When ZnMgTe<sub>2</sub> [No. 115] (biaxially strained by +1% in the (001) plane, cell otherwise fixed) is calculated with DFT-PBEsol, the mean nearest-neighbour distance is 2.698 Å, the shortest Te–neighbor distance in the first coordination shell is 2.668 Å and the maximum distance from Te to its first-shell neighbors is 2.789 Å. We ran DFT-PBEsol on BiRbS<sub>2</sub> [No. 166] (using the RbYS<sub>2</sub> cell parameters) and found that its mean nearest-neighbour distance is 2.903 Å and its ⟨d<sub>NN</sub>⟩ (Bi site, 6-fold coordination) is 2.805 Å. When NiLuSb [No. 216] (using the ScNiSb cell parameters) is calculated with DFT-PBEsol, the mean nearest-neighbour distance is 2.614 Å and the ⟨d<sub>NN</sub>⟩ (Lu site, 4-fold coordination) is 2.614 Å. We ran DFT-PBEsol on VTaNbC3 [I4mm] (on the lattice of TiTaNbC3) and found that its mean nearest-neighbour distance is 2.137 Å and its ⟨d<sub>NN</sub>⟩ (V site, 6-fold coordination) is 2.188 Å.